Computed values

4H-SiC (P63mc, No. 186), B_Si-O_i pair, 4H polytype, charge 0, spin 1/2, on the hexagonal site of Si, about C1 symmetry, nucleus: Si with 4 C at 1.82 to 1.89 Å, 1.82 Å from the atom with the most spin, mean of 2 alike by DD-PBE0 on HSE06 geometries (remark: the isotropic part lacks core polarization) => isotropic ²⁹Si hyperfine coupling a 29.7 MHz, axial ²⁹Si hyperfine coupling b (A∥ = a + 2b) 0.80 MHz
Si, Nb_i center, charge +2, spin 3/2, about Td symmetry, nucleus: Si with 4 Si at 2.35 to 2.36 Å, 5.96 Å from the atom with the most spin, mean of 12 alike by PBEsol on HSE06 geometries (remark: sensitive to the k-mesh; the isotropic part lacks core polarization) => isotropic ²⁹Si hyperfine coupling a -2.13 MHz, axial ²⁹Si hyperfine coupling b (A∥ = a + 2b) -0.42 MHz
alpha-quartz SiO2 (P3221, No. 154), O_i center, charge -1, spin 1/2, about C1 symmetry, nucleus: Si with 5 O at 1.64 to 1.80 Å, 1.7 Å from the atom with the most spin by r²SCAN on HSE06 geometries (remark: the isotropic part lacks core polarization) => isotropic ²⁹Si hyperfine coupling a 45.4 MHz, axial ²⁹Si hyperfine coupling b (A∥ = a + 2b) -1.62 MHz
beta-Si3N4 (P63/m), interstitial N, charge +2, spin 1/2, about Cs symmetry, nucleus: Si with 4 N at 1.67 to 1.74 Å, 1.74 Å from the atom with the most spin by HSE (remark: the isotropic part lacks core polarization) => isotropic ²⁹Si hyperfine coupling a 5.20 MHz, axial ²⁹Si hyperfine coupling b (A∥ = a + 2b) -0.85 MHz